First-principles data

Compound & System & Theory & Remark & ΔEf [SiH4(g)/H2(g) reference] [eV] \\
\hline
SiH3 on acac-precovered Ru(10-15) (1.8 acac/nm²) & 1.69 nm² cell, acac: acetylacetonate & RPBE//rev-vdW-DF2 & the same calculation in rev-vdW-DF2 missed its lab check on clean surfaces & -1.77 \\